Simulation summary

HSEsol gives substitutional niobium on the molybdenum site (Nb_Mo) in ZrMoS₂Te₂ [P3m1] (1 of 4 replaced) a density of states within about 0.4 eV of the Fermi level of 0.212 states/eV per atom. DFT-r2SCAN gives substitutional arsenic on the antimony site (As_Sb) in GaAlSb₂ [C222] (1 of 16 replaced) (remark: doubtful: the cells may differ in a second way, such as a distortion that only some of them made, so their differences needn't come from the stated change) a density of states within about 0.4 eV of the Fermi level of 0.340 states/eV per atom.